First-principles data

r2SCAN run on ZrSi2O6 (C2/c, #15) finished: calculated density = 3.50 g/cm3, energy relative to the most stable decomposition products = 58 meV per atom, cohesive energy = 6.79 eV/atom
r²SCAN+rVV10 run on cubic ZnFe2O4(100)/cubic SrS(100) junction finished: ideal work of separation = 1.25 J m-2, shortest interatomic distance across the interface = 2.35 Å, interface dipole = 1.75 eV
r²SCAN+rVV10 with HSE06 band edges run on Amm2 BaTiO3(010) on I-42d CuGaSe2(110) finished: VBO (film − the substrate) = -2.95 eV, CBO (film − the substrate) = -0.797 eV
r²SCAN+rVV10 run on Cmcm TaB(010) on P63/mmc Mg(0001) finished: ideal work of separation = 3.11 J m-2, shortest interatomic distance across the interface = 2.77 Å, work function difference (film minus the substrate) = 0.521 eV